Simulation summary

Li2PbGeS4 in No. 121 was studied in r²SCAN, where its shear modulus G equals 20 GPa and its tensile modulus equals 51 GPa.
Within PBEsol, CsCl-type ScAl is found to have a shear modulus G of 44.9 GPa and a tensile modulus of 114 GPa.
Ti4FeSb2 in No. 140 was studied in r²SCAN, where its shear modulus G equals 63 GPa and its tensile modulus equals 155 GPa.
TiPdGe in No. 62 was studied in r²SCAN, where its shear modulus G equals 75 GPa and its tensile modulus equals 196 GPa.
Within r²SCAN, Ca3Pd in No. 62 is found to have a shear modulus G of 14 GPa and a tensile modulus of 36 GPa.
Ti3Ir3Al2 in No. 123 was studied in PBEsol, where its shear modulus G equals 97 GPa and its tensile modulus equals 250 GPa.
Sr3GeN3 in No. 148 was studied in r²SCAN, where its shear modulus G equals 42 GPa and its tensile modulus equals 105 GPa.
Within r²SCAN, Cd2PtO4 in No. 55 is found to have a shear modulus G of 55 GPa and a tensile modulus of 148 GPa.
Fe2CoAl2B2 in Cmmm was studied in r²SCAN, where its shear modulus G equals 136 GPa and its tensile modulus equals 331 GPa.
Mg2SnGeN4 in No. 31 was studied in r²SCAN, where its shear modulus G equals 78 GPa and its tensile modulus equals 198 GPa.
CdAl4Sb4S in No. 82 was studied in r2SCAN+rVV10, where its shear modulus G equals 28 GPa and its tensile modulus equals 72 GPa.
NdTiGe in No. 129 was studied in PBEsol, where its shear modulus G equals 27 GPa and its tensile modulus equals 73 GPa.
ScBO3 in Cmcm was studied in r²SCAN, where its shear modulus G equals 111 GPa and its tensile modulus equals 279 GPa.
Within r2SCAN+U, LiCo2O4 in No. 15 is found to have a shear modulus G of 81 GPa and a tensile modulus of 209 GPa.
Within r²SCAN, LiAgO2 in No. 14 is found to have a shear modulus G of 30 GPa and a tensile modulus of 79 GPa.
Bi2Sn2S5 in No. 164 was studied in r2SCAN+rVV10, where its shear modulus G equals 24 GPa and its tensile modulus equals 61 GPa.
Within r²SCAN, Sc2Al in No. 194 is found to have a shear modulus G of 51 GPa and a tensile modulus of 125 GPa.
Within r²SCAN, Ni2Ge in No. 194 is found to have a shear modulus G of 51 GPa and a tensile modulus of 142 GPa.
Within r2SCAN+rVV10, diamond cubic Si (no spin) is found to have a shear modulus G of 68.1 GPa and a tensile modulus of 166 GPa. As measured, Si (Fd-3m) has a shear modulus of 68.1 GPa (isotropic-solid value) and a Young's modulus of 160 GPa (298 K).
double perovskite Ba2MnWO6 in Fm-3m was studied in r²SCAN, where its shear modulus G equals 67 GPa and its tensile modulus equals 172 GPa.
Ca3AuN in Pm-3m was studied in r²SCAN, where its shear modulus G equals 32 GPa and its tensile modulus equals 82 GPa.
Ti2MoTl in No. 123 was studied in LDA, where its shear modulus G equals 58 GPa and its tensile modulus equals 155 GPa.
CaIr2Ge2 in No. 139 was studied in r²SCAN, where its shear modulus G equals 75 GPa and its tensile modulus equals 189 GPa.
DyMn6GaGe5 in No. 187 was studied in r²SCAN, where its shear modulus G equals 71 GPa and its tensile modulus equals 166 GPa.